{"compound": "Zn2SrSb2", "space_group": "P-3m1", "method": "r2SCAN+rVV10", "ΔHf [eV per atom]": -0.59}
{"compound": "cesium tetrachloroaurate (CsAuCl4)", "space_group": "C2/c", "method": "HSE06", "theoretical band gap Eg [eV]": 3.06}